First-principles data

crystal; case; theory; remark; result
Zr at the Rh/TaN coincidence phase boundary, (111) plane of Rh against the Ta-terminated (0001) plane of WC-type TaN; substituting on the most compressed Rh site, one solute atom per 1.00 nm², matched at 16:13 surface cells, rotated by 13.9°, TaN strained by 1.5% and 1.5%; r²SCAN; "not checked against measurements; an idealized interface, with no sites tried inside the TaN"; solute binding energy relative to a substitutional site in bulk Rh, negative if bound 0.29 eV
Mn at the coincidence interface of Rh(111) with N-terminated TiN(111); substituting on the most open Rh site, one solute atom per 1.00 nm², matched at 16:13 surface cells, rotated by 13.9°, TiN strained by -0.4% and -0.4%; r²SCAN; "not checked against measurements; an idealized interface, with no sites tried inside the TiN"; solute binding energy relative to a substitutional site in bulk Rh, negative if bound -0.11 eV
Mg at the Σ9 (221)[1-10] symmetric tilt grain boundary in fcc Rh; one solute atom per 0.87 nm²; PBEsol; the same calculation in r2SCAN missed its lab check; segregation energy at the most stable site, relative to a substitutional site in bulk Rh (negative = favorable segregation) -0.17 eV